First-principles data

According to ωB97M-V//ωB97X-D3(BJ), the gas-phase dissociative electron attachment e⁻ + AlH3(OH2) → AlH2(OH2) + H⁻ (remark: not checked against measurements) has a thermochemical threshold energy at 0 K of 3.04 eV.
At the r2SCAN-D4//ωB97X-D3(BJ) level, the gas-phase electron-impact dissociative ionization IrOI + e⁻ → I⁺ + IrO + 2e⁻ (remark: not checked against measurements; includes a large, rough spin-orbit shift; a ground state's spin is unsure) shows a thermochemical threshold energy at 0 K of 13.48 eV.
According to r2SCAN-D4//ωB97X-D3(BJ), the gas-phase ion-pair formation e⁻ + Et2S2 → CH3CH2SSCH2⁺ (rearranged) + CH3⁻ + e⁻ (parent molecule: diethyl disulfide) (remark: not checked against measurements) has a thermochemical threshold energy at 0 K of 10.13 eV.
According to PBE0-D3(BJ)//ωB97X-D3(BJ), the gas-phase ion-pair formation e⁻ + InCl2(Me-amd) → InCl(Me-amd)⁺ + Cl⁻ + e⁻ (Me-amd: N,N'-dimethylacetamidinato) (remark: not checked against measurements) has a thermochemical threshold energy at 0 K of 6.84 eV.
At the r2SCAN-D4//ωB97X-D3(BJ) level, the gas-phase dissociative electron attachment e⁻ + Ru(EtCp)(CO) → Ru(CO) + EtCp⁻ (remark: not checked against measurements) shows a thermochemical threshold energy at 0 K of 1.94 eV.
According to PBE0-D3(BJ)//ωB97X-D3(BJ), the gas-phase ion-pair formation e⁻ + Mo(iPr)F5 → MoF5⁻ + iPr⁺ + e⁻ (remark: not checked against measurements) has a thermochemical threshold energy at 0 K of 5.20 eV.
At the PBE0-D3(BJ)//ωB97X-D3(BJ) level, the gas-phase dissociative ionization e⁻ + GaMe(OMe) → Ga(OMe) + CH3⁺ + 2 e⁻ (remark: not checked against measurements) shows a thermochemical threshold energy at 0 K of 10.93 eV.
At the ωB97M-V//ωB97X-D3(BJ) level, the electron-attachment-induced cleavage of vapor-phase CHClI$_2$ into neutral CHClI and the atomic iodine anion (remark: not checked against measurements) shows a thermochemical threshold energy at 0 K of -1.10 eV.